- Q³ α-cristobalite SiO₂(101) surface (4.9 SiOH nm⁻²), band of the Si-O stretch of OH bonded to Si (mixed with the motion of the slab's own bonds; bend of OH bonded to Si; the lower in wavenumber of 2 such; one mode per cell) at the reacting site after the step O-HfI3* + H2S → O-HfI2(SH)* + HI (earlier: HfI4 binds at O-H and loses I as HI), A_cell = 1.6 nm²: r2SCAN+rVV10 (remark: such values missed their lab check in r2SCAN+rVV10; the product may have lower forms) harmonic wavenumber 947 cm-1, harmonic wavenumber with D in place of H 956 cm-1
- beta-silicon nitride (No. 176), complex of a Si antisite on the N site and substitutional Ti on the Si site, charge +2, Cs symmetry, local vibrational mode: the 2nd highest of 2, mostly of atoms other than the defect's Si, in a phonon gap: RPBE at r2SCAN's lattice (remark: its lab check passed, but had no case like this; the ground state's spin is unsure; may lie within the host's longitudinal optical band) harmonic wavenumber 770 cm-1